First-principles data

Within r²SCAN+U, SrCuAsO₄F (P2₁2₁2₁, no. 19) is found to have a volume of 12.8 Å³ per atom. Ru₂Tb₅Te₂ (Cmcm, no. 63) was studied in r2SCAN, where its volume equals 26.0 Å³ per atom.